Computed values

Formula, Space group, Case, Method, Remark, Result
amorphous La2Hf2O7 with one added Ir atom, -, "in charge state +1, E_F = (E_VBM + E_CBM)/2, averaged over the most favourable site per cell", PBEsol on r2SCAN geometries, not checked against measurements; a learned potential made the glass, insertion energy relative to bulk Ir 2.58 eV; incorporation energy relative to an isolated Ir atom -5.80 eV
molybdenum silicide Mo3Si, #223, "Fe_Mo, Δμ_i ≤ 0 and vacancy E_f ≥ 0 as the only bounds on the rich limits, no limits from other compounds", PBEsol on r2SCAN geometries, not checked against measurements, heat of solution of bulk iron at the Mo-rich limit 0.88 eV; heat of solution of bulk iron at the Si-rich limit 0.38 eV
hafnium carbide HfC, #225, "Sb_Hf, Δμ_i ≤ 0 and vacancy E_f ≥ 0 as the only bounds on the rich limits, no limits from other compounds", optB86b-vdW on r2SCAN geometries, not checked against measurements, heat of solution of bulk antimony at the Hf-rich limit 6.17 eV; heat of solution of bulk antimony at the C-rich limit 4.75 eV
amorphous Ru80P20 with one added Bi atom, -, "seeded in the largest open-volume sites and relaxed, site-averaged", r2SCAN, not checked against measurements; a learned potential made the glass, insertion energy relative to bulk Bi 2.28 eV
amorphous Y2O3 network, -, "one Ar atom, most stable site in a single supercell, center 2.14 Å from the nearest unperturbed host atom, shortest guest–host distance d(Ar–Y) = 2.73 Å", r2SCAN on r2SCAN+rVV10 geometries, not checked against measurements; a learned potential made the glass; bonds of the glass change, E(host + dissolved gas) − E(host) − E(free gas) 1.54 eV
an extra Sc atom in organosilicate glass (SiCOH) with one methyl group to three Si, -, "charge +1, Fermi level at mid-gap, mean over cells' lowest sites", HSE06 on r2SCAN geometries, not checked against measurements; the glass is a bond-switching model, incorporation energy relative to an isolated Sc atom -4.22 eV
molybdenum carbide MoC, #187, Na_i, RPBE on r2SCAN geometries, not checked against measurements, heat of solution of Na from bulk sodium 10.69 eV
TiSi2, Cmcm, "Br trapped at a vacancy of Ti, Br next to 8 Si, including the vacancy's formation, Br taken from Br2 gas, removed Ti referred to the pure element", r2SCAN+rVV10 on rescaled r2SCAN geometries, not checked against measurements, E_sol (no ZPE) 7.07 eV; E_sol incl. r2SCAN ZPE 7.09 eV
Co, #194, "P_i, FM, most stable site, P with 8 Co neighbors, P chemical potential from PH3/H2", PBEsol on rescaled RPBE geometries, not checked against measurements, E_sol (no ZPE) 1.89 eV; ZPE-corrected solution energy (ZPE from RPBE) 1.73 eV
RuTi, Pm-3m, "interstitial O, most stable site, O next to 2 Ru and 4 Ti, O taken from O2 gas", RPBE on rescaled r2SCAN geometries, not checked against measurements, E_sol (no ZPE) -1.01 eV; E_sol incl. r2SCAN ZPE -0.97 eV
Ni2Al3 intermetallic, #164, "Si_Al, lowest-energy inequivalent site, rich limits bounded by the elemental phases or spontaneous vacancy formation, competing compounds not considered", PBEsol on r2SCAN geometries, not checked against measurements, heat of solution of bulk silicon at the Ni-rich limit -1.16 eV; heat of solution of bulk silicon at the Al-rich limit -0.12 eV
amorphous ZrSiO4 with one added Ag atom, -, "in charge state -1, E_F = (E_VBM + E_CBM)/2, averaged over the most favourable site per cell", r2SCAN, not checked against measurements; a learned potential made the glass, insertion energy relative to bulk Ag 3.43 eV; incorporation energy relative to an isolated Ag atom 0.56 eV
Al, Fm-3m, Mo on Al's site, optB86b-vdW on r2SCAN geometries, not checked against measurements, heat of solution of Mo from bulk molybdenum -0.66 eV
Ti3SiC2, #194, La_Si, RPBE on r2SCAN geometries, not checked against measurements, solution energy of La relative to bulk La and bulk Si 2.80 eV
molybdenum silicide MoSi2, #139, Sc_Mo, r2SCAN, not checked against measurements; may not be converged with the cell's size, solution energy of Sc relative to bulk Sc and bulk Mo 1.92 eV
amorphous La2O3 with one added Rh atom, -, "in charge state -1, E_F = (E_VBM + E_CBM)/2, averaged over the most favourable site per cell", r2SCAN, not checked against measurements; a learned potential made the glass; the glass settled further in some cells, insertion energy relative to bulk Rh 1.95 eV; incorporation energy relative to an isolated Rh atom -3.46 eV
amorphous HfAl2O5, -, "one Kr atom, at one cell's lowest site, centred 2.09 Å from the nearest atom of the undisturbed glass, closest contact Kr to O 2.62 Å", r2SCAN+rVV10, not checked against measurements; a learned potential made the glass; bonds of the glass change, E(host + dissolved gas) − E(host) − E(free gas) 2.75 eV; solution-energy zero-point correction ΔE_ZPE 0.03 eV
amorphous MgAl2O4 network, -, "one He atom, most stable site in a single supercell, center 2.4 Å from the nearest unperturbed host atom, shortest guest–host distance d(He–O) = 2.46 Å", r2SCAN on r2SCAN+rVV10 geometries, not checked against measurements; a learned potential made the glass, E(host + dissolved gas) − E(host) − E(free gas) 0.33 eV
amorphous Si4O5N2 with one added Ir atom, -, "net charge 0, mean of per-cell minimum-energy sites", HSE06 on r2SCAN geometries, not checked against measurements; a learned potential made the glass, incorporation energy relative to an isolated Ir atom -4.10 eV
iridium oxide IrO2, #136, "Sn_Ir, Δμ_i ≤ 0 and vacancy E_f ≥ 0 as the only bounds on the rich limits, no limits from other compounds", optB86b-vdW on r2SCAN geometries, not checked against measurements, heat of solution of bulk tin at the Ir-rich limit -1.92 eV; heat of solution of bulk tin at the O-rich limit -4.76 eV
V2N, P-31m, "Au on N's site, the lowest of the inequivalent sites, rich limits set by the pure elements or spontaneous vacancies, ignoring other compounds", optB86b-vdW on r2SCAN geometries, not checked against measurements, heat of solution of bulk gold at the V-rich limit 4.74 eV; heat of solution of bulk gold at the N-rich limit 8.02 eV
Nb2N, P-31m, Cd on Nb's site, optB86b-vdW on r2SCAN geometries, not checked against measurements, solution energy of Cd relative to bulk Cd and bulk Nb 3.13 eV
Ni2Si, Pnma, "S trapped at a vacancy of Ni, the lowest of the inequivalent Ni sites, S next to 8 Ni, one Si atom moved from its own site to a site of Ni, including the vacancy's formation, S taken from H2S with release of H2, removed Ni referred to the pure element", r2SCAN, not checked against measurements, E_sol (no ZPE) 3.44 eV; ZPE-corrected solution energy 3.36 eV
Ti, #194, "He–vacancy complex, He coordinated by 3 Ti, vacancy formation energy included, referenced to He gas", PBEsol on rescaled r2SCAN geometries, not checked against measurements, E_sol (no ZPE) 3.69 eV; E_sol incl. r2SCAN ZPE 3.75 eV
NbAl3 intermetallic, #139, "Sb_Nb, Δμ_i ≤ 0 and vacancy E_f ≥ 0 as the only bounds on the rich limits, no limits from other compounds", PBEsol on r2SCAN geometries, not checked against measurements, heat of solution of bulk antimony at the Nb-rich limit 4.83 eV; heat of solution of bulk antimony at the Al-rich limit 3.13 eV
one extra Ti atom in organosilicate glass (SiCOH) with a 1:1 methyl:Si ratio, -, "net charge 0, mean of per-cell minimum-energy sites", PBEsol on r2SCAN geometries, not checked against measurements; the glass is a bond-switching model; this method may prefer other sites, insertion energy relative to bulk Ti 2.15 eV; incorporation energy relative to an isolated Ti atom -3.67 eV
an extra Ag atom in amorphous SiO2 with one OH group to six Si, -, "charge +2, Fermi level at mid-gap, mean over cells' lowest sites", r2SCAN, not checked against measurements; the glass is a bond-switching model; an electronic state is unsure, insertion energy relative to bulk Ag 5.30 eV; incorporation energy relative to an isolated Ag atom 2.42 eV
amorphous Nb2O5 with one added Ni atom, -, "in charge state +3, E_F = (E_VBM + E_CBM)/2, averaged over the most favourable site per cell", r2SCAN, not checked against measurements; a learned potential made the glass, insertion energy relative to bulk Ni -1.00 eV; incorporation energy relative to an isolated Ni atom -5.59 eV
Nb, #229, Ca_Nb, optB86b-vdW on r2SCAN geometries, not checked against measurements, heat of solution of Ca from bulk calcium 2.48 eV
amorphous HfAl2O5 with one added Co atom, -, "in charge state -1, E_F = (E_VBM + E_CBM)/2, averaged over the most favourable site per cell", DD-PBE0 on r2SCAN geometries, not checked against measurements; a learned potential made the glass; the glass settled further in some cells, incorporation energy relative to an isolated Co atom 1.01 eV
titanium tantalum nitride TiTaN2, #141, "Zn_Ta, ordered alloy", PBEsol on r2SCAN geometries, not checked against measurements, solution energy of Zn relative to bulk Zn and bulk Ta 2.50 eV
hafnium nitride HfN, #225, Sb_N, r2SCAN, not checked against measurements, "Sb impurity formation energy, referenced to bulk Sb and N2 10.39 eV"